When the neutral Sc vacancy in tetragonal ScTiPd2 [P4/mmm] (32-atom cell) is calculated with HISS, the density of states N(E) averaged over approximately EF ± 0.4 eV is 0.563 states/eV per atom.